Calculated properties

compound & space group & functional & hole conductivity effective mass (directional harmonic mean) [m_e] \\
\hline
monoclinic HgZnSSe & Pm & r²SCAN+SOC & 0.164 \\